With DFT-PBEsol, we obtain for a Se_Te center (site 5 of 6) in Mg2Cd5STe6 [Cm] (1-in-12 replacement) a substitutional energy of -0.4 eV. Calculations on Zn substituting for Mn in Na3Mn2SbO6 [C2/m] (1 in 6) with r2SCAN+rVV10 yield a substitutional energy of 0.7 eV. Calculations on a Ti_In center (site 1 of 3) in In7Te10 [R32] (1-in-14 replacement) with r2SCAN+rVV10 (remark: doubtful: it includes the strain energy of another functional's geometry) yield a substitutional energy of 0.9 eV. Calculations on an Y_Sr center in Sr2ScBiO6 [P21/c] (1-in-8 replacement) with DFT (LDA) (remark: doubtful: it includes the strain energy of another functional's geometry) yield a substitutional energy of -1.7 eV. Calculations on a Bi_Mo center (site 1 of 2) in WMoSeTe3 [P3m1] (1-in-6 replacement) with rVV10 yield a substitutional energy of 3.4 eV. Calculations on a La_Sr center in SrYZn2Ga2 [C2/m] (1-in-4 replacement) with SevenNet-0 (machine-learned potential) yield a substitutional energy of -0.3 eV. With DFT-HSE06, we obtain for a Pb_Si center (next to 4 Si and 4 Zr) in zirconium disilicide [C2/c] (1-in-20 replacement) a substitutional energy of 1.6 eV. With N12, we obtain for a Ca_Sr center (site 2 of 2) in Sr2ZnAl3 [Cm] (1-in-8 replacement) (remark: doubtful: it includes the strain energy of another functional's geometry) a substitutional energy of -0.2 eV. Calculations on a Sb_Te center in Li2PdTeO6 [R3] (1-in-4 replacement) with DFT (LDA) (remark: doubtful: it includes the strain energy of another functional's geometry) yield a substitutional energy of 0.3 eV. With SG4, we obtain for S substituting for N in Ti2ZnN [P63/mmc] (1 in 8) (remark: doubtful: it includes the strain energy of another functional's geometry) a substitutional energy of 2.5 eV. Calculations on a Ni_Co center in cubic Laves phase HfCo2 (1-in-16 replacement) with DFT-PBEsol yield a substitutional energy of -0.1 eV. With DFT-HSE06, we obtain for a Sc_Ca center (12-fold site) in Ca2AsH [Cmcm] (1-in-16 replacement) (remark: doubtful: it includes the strain energy of another functional's geometry) a substitutional energy of 0.6 eV.